Computed values

Crystal & Space group & Theory & Remark & Atomic volume [Å3/atom] \\
\hline
FeCoB2 & Amm2 & LDA & doubtful & 7.4 \\
ordered ZnSe0.5Te0.5 & P2 & PBEsol & - & 22.6 \\